DFT results

[AMSET without the carriers' screening of phonons (r²SCAN's bands fitted to HSE06's, with spin-orbit coupling)] Au3Hf2Pt2Sc3Sn5 [Imm2, No. 44], temperature: 300, bands: hse06, carriers: holes, doping: 19: AMSET thermopower at 300 K for 10¹⁹ cm⁻³ hole doping = 300 μV K⁻¹, maximum p-type power factor at 300 K from AMSET = 31.8 μW/(cm K²), p-type PF_max (AMSET, best axis, 300 K) = 34.7 μW/(cm K²), AMSET p-type PF_best/PF_worst at 300 K and the optimal doping for the best axis = 1.3, peak p-type ZT at 300 K with an assumed lattice thermal conductivity = 0.55
[r²SCAN] AlGaGe3Os3 [P-4, No. 81]: ΔHf = -0.16 eV/atom
[r²SCAN] WRu3 [P63/mmc]: electron velocity at the Fermi level = 3.92 10⁵ m/s
[r²SCAN] As6Rh7Sc4 [Im-3m, No. 229]: bulk modulus = 165 GPa
[r²SCAN] B2BeO4 [P21/c, No. 14]: r2SCAN phonon thermal conductivity in the a direction at 300 K from Boltzmann transport theory = 91.75 W m-1 K-1, BTE-calculated b-direction phonon thermal conductivity κph at 300 K in r2SCAN = 102.35 W m-1 K-1, c-axis κ_lat at 300 K from first-principles Boltzmann transport (r²SCAN) = 132.40 W m-1 K-1, mean free path above which phonons carry half of the heat at 300 K (Boltzmann transport, r²SCAN) = 189.5 nm, Tr(κL)/3 of the isotopically pure material at 300 K (BTE, r2SCAN functional) = 111.26 W m-1 K-1, 4-phonon to total scattering rate ratio for heat-carrying modes (phonon BTE, r2SCAN, 300 K) = 1.3 %
[r²SCAN] Cu2S3SiTeZn [Cm, No. 8]: calculated bandgap energy = 1.17 eV
[r²SCAN] ScHfZrN3 [P3m1]: net magnetic moment μ = 0.00 μ_B/atom
[r²SCAN] C4OScTi4 [P42/m, No. 84], (100) surface plane: E_surf = 1.95 J/m^2
[G0W0 from r²SCAN] CdCl2S4SnTi [P3m1, No. 156]: G0W0 onset of fast impact ionisation for electrons = 5.7 eV, calculated G₀W₀ bandgap Eg entering the impact ionisation rates = 1.56 eV, fast impact ionisation onset E_onset for holes (G₀W₀) = 3.3 eV, electron lifetime τ(Ec + 15 eV) from G_0W_0 = 0.65 fs
[r²SCAN] O6TiZr2 [P21/c, No. 14], (100) surface plane: E_surf = 1.27 J/m^2
[r²SCAN+rVV10] Te4S [C2]: density = 5.58 g/cc, signed distance to the hull of all other phases (positive above) = 31 meV per atom, E_coh = 2.59 eV/atom
[strained cells' stresses (r²SCAN+rVV10)] Ba2HfTe4 [Pbam, No. 55], temperature: 900, bands: hse06, carriers: electrons, doping: 19: longitudinal elastic constant cl (input to AMSET) = 60 GPa
[LDA] Sc3MgC [Pm-3m], (310) surface: E_surf = 1.54 J/m^2
[r²SCAN] AlAs2BrRb2Zn [P3m1, No. 156]: density = 4.07 g/cc, signed distance to the hull of all other phases (positive above) = 81 meV per atom, E_coh = 2.88 eV/atom
[strained cells' stresses (r²SCAN)] Bi2CCa6 [Fm-3m, No. 225], temperature: 900, bands: hse06, carriers: holes, doping: 19: longitudinal elastic constant cl (input to AMSET) = 76 GPa
[r²SCAN+U] CaFeO4Sc [P21/m, No. 11]: net magnetic moment μ = 0.00 μ_B/atom